Computed values

Crystal	Space group	System	expt.	Theory	Remark	Result
K2CaCd2Te4	C2/m	-	-	GGA-PBEsol	doubtful	ε∞ (isotropic average) 6.360; long-wavelength refractive index n∞ averaged over polarisation directions 2.522
HgZn4TeS4	No. 1	-	-	GGA-PBEsol	doubtful	ε∞ (isotropic average) 7.560; long-wavelength refractive index n∞ averaged over polarisation directions 2.750
zinc-blende ZnSe	-	at 0.5 GPa	ZnSe (F-43m) at ambient pressure: electronic permittivity 5.8, refractive index 2.4 (infrared)	r²SCAN	-	ε∞ (isotropic average) 6.398; long-wavelength refractive index n∞ averaged over polarisation directions 2.529; ne − no 0.000
CsKH2S2	No. 6	-	-	r²SCAN	-	ε∞ (isotropic average) 2.689; long-wavelength refractive index n∞ averaged over polarisation directions 1.640
RbLiCdO2	No. 12	+3% biaxial strain in the (001) plane	-	GGA-PBEsol	doubtful	ε∞ (isotropic average) 3.986; long-wavelength refractive index n∞ averaged over polarisation directions 1.996
KTaO3	Pm-3m	-2.4% uniaxial strain along [001]	unstrained KTaO3 (Pm-3m): electronic permittivity 4.592; unstrained KTaO3 (cubic, Pm-3m): refractive index 2.24 (single crystal, at 623 nm)	GGA-PBEsol	-	ε∞ (isotropic average) 5.425; long-wavelength refractive index n∞ averaged over polarisation directions 2.329; ne − no -0.018
CaAg2Se2	P-3m1	on the lattice of SrAg2Se2	-	r²SCAN	doubtful	ε∞ (isotropic average) 7.164; long-wavelength refractive index n∞ averaged over polarisation directions 2.676
AlScGe2O7	No. 5	-	-	r2SCAN+D3(BJ)	-	ε∞ (isotropic average) 3.476; long-wavelength refractive index n∞ averaged over polarisation directions 1.864
InGa2P2As	No. 119	-	-	GGA-PBEsol	doubtful	ε∞ (isotropic average) 12.64; long-wavelength refractive index n∞ averaged over polarisation directions 3.555
Sr2Ge	No. 225	-	-	HLE16	doubtful	ε∞ (isotropic average) 8.694; long-wavelength refractive index n∞ averaged over polarisation directions 2.949
NaCd2InSe4	No. 121	-	-	HLE16	-	ε∞ (isotropic average) 4.618; long-wavelength refractive index n∞ averaged over polarisation directions 2.149
YAgO2	No. 194	at 12 GPa	-	GGA-PBEsol	-	ε∞ (isotropic average) 5.404; long-wavelength refractive index n∞ averaged over polarisation directions 2.325
NaAgGe2H6	Pm	-	-	r2SCAN+D3(BJ)	-	ε∞ (isotropic average) 4.337; long-wavelength refractive index n∞ averaged over polarisation directions 2.082
Ag2UO4	No. 139	-	-	GGA-PBEsol	doubtful	ε∞ (isotropic average) 6.547; long-wavelength refractive index n∞ averaged over polarisation directions 2.559
K2Li4LaAcAs4	C2/m	-	-	GGA-PBEsol	doubtful	ε∞ (isotropic average) 9.389; long-wavelength refractive index n∞ averaged over polarisation directions 3.064
Sr2HfPtO6	No. 12	+3% biaxial strain in the (001) plane, other dimensions held	-	GAM	-	ε∞ (isotropic average) 5.738; long-wavelength refractive index n∞ averaged over polarisation directions 2.395
BaBePH	P3m1	-	-	r2SCAN+D3(BJ)-ATM	-	ε∞ (isotropic average) 8.005; long-wavelength refractive index n∞ averaged over polarisation directions 2.829
InAl4SbAs4	No. 44	+1.5% biaxial strain in the (001) plane, other dimensions held	-	GGA-PBEsol	doubtful	ε∞ (isotropic average) 11.36; long-wavelength refractive index n∞ averaged over polarisation directions 3.370
ScGe2SbS5	No. 8	-	-	GGA-PBEsol	doubtful	ε∞ (isotropic average) 19.65; long-wavelength refractive index n∞ averaged over polarisation directions 4.433
BaGeF4	Amm2	-	-	EV93	-	ε∞ (isotropic average) 2.560; long-wavelength refractive index n∞ averaged over polarisation directions 1.600
NaCa2SbO	No. 123	-	-	GGA-PBEsol	doubtful	ε∞ (isotropic average) 10.66; long-wavelength refractive index n∞ averaged over polarisation directions 3.266
CaPdBi2O6	No. 146	on the lattice of SrPdBi2O6	-	GGA-PBEsol	doubtful	ε∞ (isotropic average) 7.527; long-wavelength refractive index n∞ averaged over polarisation directions 2.744
Ba2Al2O5	No. 121	-	-	PBEsol+D3(BJ)	-	ε∞ (isotropic average) 3.859; long-wavelength refractive index n∞ averaged over polarisation directions 1.964; ne − no -0.005
BaSiCl4F2	No. 139	-	-	r²SCAN	-	ε∞ (isotropic average) 2.285; long-wavelength refractive index n∞ averaged over polarisation directions 1.512; ne − no -0.148